formula & case & functional & remark & result \\
\hline
a-In-Ga-O (cation ratio In:Ga = 1:1) & hydroxyl's O at interstitial H (charge -1; with two electrons trapped on metals) & LAK on r2SCAN geometries & such values missed their lab check; a learned potential made the glass; some sites may ionize in a larger cell; some sites aren't minima in HSE06; most sites include a lasting rearrangement of the glass; most sites are probably less stable than at charge +1 & mean ¹⁷O abs(C_Q), 7 sites bonded to 3 In 5.33 MHz; mean absolute ¹⁷O NQCC (C_Q) for the 7 sites with a first coordination shell of 1 In and 1 Ga 6.30 MHz \\
a-InGaZnO (In:Ga:Zn = 1:2:1) & O atom (of those within 4 Å) whose 1s level changes most at interstitial H (charge -1) & HSE06 on r2SCAN geometries & such values missed their lab check; a learned potential made the glass; most sites include a lasting rearrangement of the glass; most sites probably have a lower form & ¹⁷O C_Q magnitude (mean of 31 sites) 4.19 MHz; ¹⁷O C_Q magnitude (min of 31 sites) 2.33 MHz; upper end of the range of ¹⁷O C_Q magnitudes across 31 sites 6.78 MHz; 1σ spread in the magnitude of C_Q(¹⁷O) across 31 sites 1.16 MHz; mean absolute ¹⁷O NQCC (C_Q) for the 6 sites with a first coordination shell of 2 Ga and 1 Zn 5.11 MHz; mean absolute ¹⁷O NQCC (C_Q) for the 4 sites with a first coordination shell of 1 In and 2 Ga 4.41 MHz \\
a-In-Zn-O (cation ratio In:Zn = 1:1) & O atom (of those within 4 Å) whose 1s level changes most at an O vacancy holding two H (charge 0) & r2SCAN & such values missed their lab check; a learned potential made the glass; some sites aren't minima in HSE06; some sites include a lasting rearrangement of the glass & ¹⁷O C_Q magnitude (mean of 7 sites) 2.64 MHz; ¹⁷O C_Q magnitude (min of 7 sites) 1.40 MHz; upper end of the range of ¹⁷O C_Q magnitudes across 7 sites 5.15 MHz; 1σ spread in the magnitude of C_Q(¹⁷O) across 7 sites 1.35 MHz \\